DFT results

Within PBEsol, monoclinic europium hafnium zirconium phosphide (Eu2HfZrP4) [No. 10] (remark: not the ground state) is found to have an average distance from the Eu site to its 6 nearest neighbors of 2.828 angstrom. monoclinic Li2SnGeSe3S [No. 8] was studied in r²SCAN, where its harmonic mean of the directional hole effective masses equals 0.536 m₀ and its ω_max(Γ) of the simulation cell equals 357.3 cm^-1. Within r²SCAN, tetragonal hafnium silicide (Hf3Si2) [No. 127] (+1% (001) biaxial strain) (remark: without LO-TO splitting) is found to have a highest Γ-point phonon frequency of 402 cm^-1. Within PBEsol, orthorhombic silver oxide (Ag2O3) [No. 43] (-3% (100) biaxial strain, out-of-plane dimension fixed) is found to have a total energy per atom referenced to zero strain of 16.55 meV per atom and an average in-plane stress (tensile positive) of -7.688 GPa. orthorhombic NbWMoMn intermetallic [No. 44] was studied in HSE06, where its mean density of states in a window of roughly ±0.4 eV centred on E_F equals 0.277 states/eV per atom. orthorhombic FeSeS [No. 31] (+0.75% shear, axes [010] and [001]) was studied in r²SCAN, where its calculated electronic band gap equals 0.97 eV. tetragonal BaAu3In intermetallic [No. 107] was studied in LDA, where its heat of formation equals -0.46 eV per atom. Na5LiO6 [Cm] was studied in LDA, where its calculated electronic band gap equals 2.13 eV.